First-principles data

## Ag (metallic silver) (Fm-3m, no. 225), atomic chlorine adsorbed on the (111) surface, unreconstructed stepped (332) surface, 13.2 Å wide terraces, close-packed B steps with triangular microfacets, one Cl at the terrace center every 8.6 Å parallel to the step, each bound to 1 terrace Ag
PBEsol results
remark: not checked against measurements; on a coarse k-mesh; may be a saddle
energy relative to the most stable mid-terrace site: 0.45 eV